Calculations on CuAlSeS (Pm) with r2SCAN+D4 yield a highest zone-centre vibration of the computed cell of 491.4 cm⁻¹ and an energy of mixing from CuAlSe2 and CuAlS2 in the P42/m structure of 0.664 meV/atom.